Simulation summary

At the HSE06 level, substitutional Cd on the Hg site in HgMg₂Se₃ (Cc) (1 in every 6 substituted) shows a ΔE_sub of -0.93 eV.
At the PBEsol level, Pt₈Mg (I4/mmm) shows a wavenumber of the lowest-lying optical phonon at the Brillouin zone centre (negative if imaginary) of 98.32 cm-1.
At the r²SCAN level, a (110)-oriented slab of GaZn₂Au (approximately 7 Å thick, with Hf on the outermost Au sites) shows a work function Φ of 3.68 eV.
According to r2SCAN+D3(BJ), substitutional Ta on the Nb site in MoWNbS₆ (P3m1) (1 in every 4 substituted) (remark: doubtful: the cells may differ in a second way, such as a distortion that only some of them made, so their differences needn't come from the stated change) has an electronic density of states near the Fermi level (within about 0.4 eV) of 0.236 states/eV per atom.
According to r2SCAN+SOC, Cs2Rb2ZnBi2 (R-3m) has an electron effective mass m* of 0.24 m_0.
At the SOGGA level, Zn₂MgS₂Se (Imm2) shows a wavenumber of the lowest-lying optical phonon at the Brillouin zone centre (negative if imaginary) of 65.04 cm-1, a relative permittivity ε_r (electronic contribution, averaged over directions) of 5.720 and a directionally averaged long-wavelength refractive index of 2.392.
According to vdW-DF3-opt1, the (112̄0) surface of InSc₄C₂S (P6̄m2) (d_slab = 6.7 Å) has an electronic density of states near the Fermi level (within about 0.2 eV) of 0.319 states/eV per atom.
According to r2SCAN+SOC, the (1 1 0) surface of WTiN (I4₁md) (d_slab = 6.0 Å) has a calculated band gap E_g of 0.00 eV.
According to PET-OMAD-S (machine-learned potential), MgCdZn2S4 (I-42m) has an elastic constant C44 of 32.14 GPa, a frequency of the highest optical mode at Γ in the computed cell of 368.6 cm-1, a ν_VRH of 0.340, a polycrystalline longitudinal elastic wave velocity v_l of 5.035 km s⁻¹, an aggregate shear-wave velocity V_S of 2.478 km s⁻¹ and an elastic Debye temperature θ_D of 298.8 K.
At the BLYP level, HgCd₄SSe₄ (Imm2) shows an electron effective mass m* of 0.05 m_0.
At the LDA level, the (1 0 0) surface of Sr₂Sb (I4/mmm) (d_slab = 7.4 Å) shows a work function Φ of 2.83 eV.
At the HSE06 level, a neutral Mg antisite on the Zr site (12-fold site) in Zr₆MgN (P1̄) (supercell size: 24 atoms) shows an electronic density of states near the Fermi level (within about 0.4 eV) of 0.658 states/eV per atom.
At the r2SCAN+D3(BJ) level, Cu6InSn (P-6m2) shows an electronic density of states near the Fermi level (within about 0.4 eV) of 0.280 states/eV per atom.
According to PBEsol, AlFrGe (P4/nmm) (remark: without LO-TO splitting) has a highest phonon wavenumber at q = 0 (without LO–TO splitting) of 303 cm-1.
According to PBEsol, the (100) surface of Ca6ZnAl (I4/mmm) (7.9 Å film) has a specific surface energy of 0.62 J m-2.
At the SCAN+rVV10 level, substitutional Si on the Ga site (site 3 of 4) in Al₃Ga₄P₂As₅ (R3m) (1 in every 12 substituted) (remark: doubtful: it includes the strain energy of another functional's geometry) shows a ΔE_sub of 1.58 eV.
At the r²SCAN level, a neutral I-on-Au antisite in Ba2AuO2I (R-3m) (24-atom cell, from the pure elements) shows a formation energy of -0.44 eV.
At the r²SCAN level, substitutional Ga on the In site in In₃Rh₂Hf₃ (P31m) (1 in every 18 substituted) shows an electronic density of states near the Fermi level (within about 0.4 eV) of 0.414 states/eV per atom.
At the HSE06 level, a neutral H interstitial in In5AlN2As4 (P3m1) (36-atom cell) shows an electronic density of states near the Fermi level (within about 0.4 eV) of 0.077 states/eV per atom.
At the PET-MAD-S 1.6 (machine-learned potential) level, substitutional Ga on the Al site (8-fold site) in Al₃Ni₄Hf (R3̄m) (1 in every 12 substituted) shows a ΔE_sub of 0.61 eV.
At the MS-B86bl level, a neutral Mg vacancy in Sr2MgAu4Si3 (P-4m2) (40-atom cell, from the pure elements) (remark: doubtful: it includes the strain energy of another functional's geometry) shows a formation energy of 0.77 eV.
According to HISS, Pt₄S₂Se₃Te₃ (Cm) has a calculated band gap E_g of 0.00 eV.
At the r²SCAN level, a (100)-oriented slab of AgBS₂ (thickness: approx. 13 Å, indexing: ordered cell, substitution: O for outermost S) shows an EA of 4.13 eV.
At the PBEsol level, substitutional Al on the Fe site in SnFeNb₆ (Pm3̄) (1 in every 4 substituted) shows an electronic density of states near the Fermi level (within about 0.4 eV) of 1.003 states/eV per atom, a spin polarization near the Fermi level of 7.66 % and a largest atomic spin magnetic moment of 0.702 μB.